First-principles data

1. PuGa$_3$ (P6$_3$/mmc, No. 194): DFT (r2SCAN) volume 19.5 Å3/atom
2. C19H12N2O2S (P-1): r²SCAN+rVV10 volume 9.9 Å3/atom